First-principles data

1. tantalum ruthenium arsenide Ta$_2$Ru$_5$As (space group Pbam), (100) facet, film thickness 5.4 Å: r2SCAN meta-GGA mean nearest-neighbor separation 2.532 angstrom, film thickness (nucleus to nucleus) 4.227 angstrom, shortest interatomic distance d$_{min}$ 2.456 angstrom
2. magnesium rhodium fluoride MgRhF$_6$ (space group R$\bar{3}$), Sb$_\text{Rh}$ center, 1 out of 4: HSE06 hybrid DFT (remark: doubtful: it includes the strain energy of another functional's geometry) substitution energy E$_{sub}$ -3.97 eV
3. bismuth sulfide Bi$_3$S$_4$ (space group R$\bar{3}$m), two-dimensional crystal, number of layers: 2: DFT-LDA calculated band gap 0.00 eV
4. (110) intermetallic CaY$_2$Ru surface (space group P4/mmm), film thickness 9.6 Å: PET-MAD-S 1.6 (machine-learned potential) surface energy 0.88 J m⁻²
5. calcium carbide Ca$_2$C$_3$ (space group Pnnm): DFT (PBEsol) polycrystalline transverse sound velocity 2.341 km/s, θ$_D$ from the mean sound velocity 309.5 K
6. intermetallic TaNb$_{14}$Mo (space group P4/mmm), Mo$_\text{Nb}^{×}$ center (site 4 of 5), pure-element reservoirs, 32-atom supercell: DFT (PBEsol) E$_{form}$ -0.25 eV
7. intermetallic Fe$_6$MnCo$_2$ (space group R$\bar{3}$): PBEsol+SOC mean density of states in a window of roughly ±0.4 eV centred on E$_F$ 1.006 states/eV per atom, largest local spin magnetic moment μ$_{spin}$ 2.289 μ_B, maximum magnitude of the site-projected orbital moment 0.076 μ_B, E$_{mix}$ (ref. Fe$_2$Co and Fe$_2$Mn, both P$\bar{3}$m1) 9.355 meV/atom
8. zirconium lead oxide Zr$_2$PbO$_2$ (space group I4/mmm), Zr$_\text{Pb}^{×}$ center, 25-atom supercell: r2SCAN meta-GGA mean radial displacement of the defect's first coordination shell (positive outward) -0.013 angstrom, max. displacement of host atoms 0.215 angstrom
9. CdHg4STe4 (space group Imm2), (100) surface, 4.5 Å film: r2SCAN meta-GGA IP 5.39 eV
10. TiPdAl (space group P63/mmc): MS-B86bl mean density of states in a window of roughly ±0.2 eV centred on E$_F$ 0.721 states/eV per atom
11. (001) intermetallic Ca$_2$AgIn surface (space group Pmma), film thickness 10.5 Å: r2SCAN meta-GGA (remark: doubtful: it includes the strain energy of another functional's geometry) surface energy 0.74 J m⁻²
12. barium aluminum phosphide Ba$_5$Al$_5$P (space group P$\bar{6}$m2), V$_\text{Ba}^{×}$ center (9-fold site), 44-atom supercell: MS-PBEl mean density of states in a window of roughly ±0.4 eV centred on E$_F$ 0.296 states/eV per atom
13. Ga$_8$TeSe$_3$S$_4$ (space group Pm), V$_\text{Se}^{×}$ center (site 1 of 3), pure-element reservoirs, 32-atom supercell: r2SCAN+D4 E$_{form}$ 3.32 eV
14. cesium potassium gold antimonide CsK$_3$Au$_2$Sb$_2$ (space group Pm), V$_\text{Cs}^{×}$ center, pure-element reservoirs, 32-atom supercell: r2SCAN+rVV10 E$_{form}$ 1.79 eV
15. intermetallic HfPdCu (space group I4mm): OFR2 calculated band gap 0.00 eV
16. (010) CsGeTaS$_5$ surface (space group P$\bar{1}$), film thickness 13.2 Å: DFT (PBEsol) EA 4.16 eV
17. (11$\bar{2}$0) CdInAsS surface (space group R3m), film thickness 8.5 Å: DFT (PBEsol) IP 5.43 eV
18. TaW3 (space group Immm), (010) surface, 6.7 Å film: DFT (PBEsol) workfunction 4.89 eV
19. yttrium manganese aluminum silicide Y$_3$MnAl$_3$Si$_2$ (space group P$\bar{6}$2m), (10$\bar{1}$0) facet, film thickness 17.7 Å: HSE03 (remark: not the ground state) net spin moment 0.36 Bohr magnetons per atom
20. (0001) SmOF surface (space group R$\bar{3}$m), film thickness 12.8 Å: DFT (PBEsol) workfunction 4.95 eV
21. NbV2W3Mo6 (space group Cmmm), (010) surface, 14.0 Å film: HSE06 hybrid DFT calculated band gap 0.00 eV
22. MgZnGa$_2$Al$_2$O$_8$ (space group Imm2): DFT-LDA mean atomic volume 9.7 A^3/atom
23. β-BiTaO$_4$, Re$_\text{Ta}$ center (site 1 of 2), 1 out of 4: DFT (PBEsol) total magnetization of the cell 2 μ_B, largest local spin magnetic moment μ$_{spin}$ 0.874 μ_B
24. CuFeBr$_2$I$_2$ (space group P1): B3LYP calculated max. energy gap near E$_F$ 2.212 eV, calculated E$_{LUMO}$ − E$_{HOMO}$ 2.212 eV, largest local spin magnetic moment μ$_{spin}$ 3.822 μ_B
25. (100) AlSiP$_3$ surface (space group Pnma), film thickness 5.9 Å: DFT (PBEsol) (remark: doubtful: the cells may differ in a second way, such as a distortion that only some of them made, so their differences needn't come from the stated change) EA 4.09 eV
26. AgSn$_2$TeSe$_3$ (space group R$\bar{3}$m), Ar$_\text{i}^{×}$ center, 28-atom supercell: OFR2 (remark: doubtful: a reported test of magnetic order or of stability may not show what is said of it) mean density of states in a window of roughly ±0.4 eV centred on E$_F$ 0.297 states/eV per atom
27. intermetallic ScTaCo$_2$Bi$_2$ (space group Pmn2$_1$): DFT (PBEsol) shear modulus (VRH average) 68.93 GPa, Hill-averaged Young's modulus 176.0 GPa, isotropic Poisson ratio (VRH) 0.277, longitudinal acoustic velocity (polycrystalline average) 4.435 km/s, polycrystalline transverse sound velocity 2.465 km/s
28. ScTeI (space group Pmmn), two-dimensional crystal, 1-layer slab: r2SCAN+D3(BJ) IP 5.48 eV
29. Nb3C2 (space group R-3c), (0001) surface, 7.5 Å film: r2SCAN meta-GGA mean nearest-neighbor separation 2.095 angstrom, film thickness (nucleus to nucleus) 6.601 angstrom, shortest interatomic distance d$_{min}$ 2.027 angstrom
30. Ta2WMo2 (space group Fmm2), (010) surface, 9.1 Å film: DFT (PBEsol) workfunction 4.75 eV
31. C40 CrSi$_2$ (space group P6$_2$22), Ca$_\text{Cr}$ center, 1 out of 9: MS-B86bl (remark: doubtful: the moment doesn't fit the electron count, so bands are partly filled on this k-mesh) total magnetization of the cell 0.846 μ_B, largest local spin magnetic moment μ$_{spin}$ 0.284 μ_B
32. HfTiS2Se2 (space group Pm), sheet, 2 layers: HSE06+D3 energy of cleavage 0.28 J m⁻²